When Mg5ZnS2Te4 in Cm is calculated with PBEsol+U (remark: doubtful: it includes the strain energy of another functional's geometry), the Zn3STe2–Mg3STe2 mixing energy (Imm2 endmembers as reference) is 19.47 meV per atom.